Computed values

formula  case  method  remark  result
bare Ru(0001)  reaction HfCl4 → HfCl3* + Cl* at a full inhibitor layer of methanethiol (bound by MeSH → CH3S* + ½ H2; 6.3 per nm²), less one molecule per cell,, 1.57 nm² cell  rev-vdW-DF2//r²SCAN+rVV10  not checked against measurements; an unconfirmed saddle; the inhibitors move aside, over an unknown barrier  transition-state energy relative to the separated reactants -1.22 eV; barrier height measured from the adsorbed state 0.23 eV; shift of the transition-state energy by the inhibitor, inhibited less uninhibited surface, each at its best site 1.10 eV
clean Cu(111) surface  reaction AlMe2(OiPr) → C5H12AlO* + H* (by C-H scission; AlMe2(OiPr) = isopropoxodimethylaluminium) at a full inhibitor layer of acetic acid (bound by AcOH → C2H3O2* + ½ H2; 6.7 per nm²), 1.48 nm² surface unit cell  optB88-vdW//r²SCAN+rVV10  not checked against measurements; the inhibitors move aside, over an unknown barrier  transition-state energy relative to the separated reactants 1.28 eV; barrier height measured from the adsorbed state 1.94 eV; shift of the transition-state energy by the inhibitor, inhibited less uninhibited surface, each at its best site 1.72 eV; reaction energy before product desorption, relative to the separated reactants 0.59 eV